Calculated properties

spin-polarized r2SCAN+rVV10 on geometries relaxed without spin run on zero-bias junction of w-GaN(0001) with C-terminated TaC(111) on both sides, thickness 8 cation planes, NaCl-type TaC strained to the film, monodomain (remark: the same calculation in HSE06 missed its lab check; an interface reacted; in GaN, electron barriers came out too high and hole barriers too low) finished: electron barrier Φ_e at the interface with negative bound polarization charge = 0.69 eV, electron injection barrier at the electrode to which the polarization points = 1.59 eV, hole barrier height for polarization directed away from the interface = 1.62 eV, hole Schottky barrier height with polarization pointing toward the interface = 0.72 eV
TASK on r2SCAN+rVV10 geometries run on IrO2/o-HfO2/IrO2 stack in short circuit ((001)-oriented Pca2_1 film, O-terminated (100) electrodes), 8 cation planes thick, rutile IrO2 strained to fit the film, abrupt single-domain model, polarization counted from cubic fluorite (remark: the same calculation in HSE06 missed its lab check; the electrode is strained by up to 5.1%; the film became distorted at an interface) finished: electron barrier Φ_e at the interface with negative bound polarization charge = 4.71 eV, electron injection barrier at the electrode to which the polarization points = 2.63 eV, hole barrier height for polarization directed away from the interface = 1.09 eV, hole Schottky barrier height with polarization pointing toward the interface = 3.18 eV
self-consistent HSE06 on r2SCAN+rVV10 geometries run on a shorted capacitor of wurtzite AlN (0001) between Ir(111) electrodes, 8 cation planes thick, fcc Ir strained to fit the film, abrupt single-domain model (remark: the same calculation in HSE06 missed its lab check; a hybrid is unreliable in the metal) finished: electron barrier Φ_e at the interface with negative bound polarization charge = 3.65 eV, electron injection barrier at the electrode to which the polarization points = 3.85 eV, hole barrier height for polarization directed away from the interface = 2.02 eV, hole Schottky barrier height with polarization pointing toward the interface = 1.83 eV
RPBE on r2SCAN+rVV10 geometries run on zero-bias junction of w-GaN(0001) with N-terminated TiN(111) on both sides, 8 cation layers, mismatch taken up by straining the rock-salt TiN, abrupt interfaces, no domain walls (remark: the same calculation in HSE06 missed its lab check; the electrode is strained by up to 6.6%; an electrode reconstructed; sensitive to the k-mesh; in GaN, electron barriers came out too high and hole barriers too low) finished: electron barrier Φ_e at the interface with negative bound polarization charge = 0.95 eV, electron injection barrier at the electrode to which the polarization points = 0.85 eV, hole barrier height for polarization directed away from the interface = 1.09 eV, hole Schottky barrier height with polarization pointing toward the interface = 1.19 eV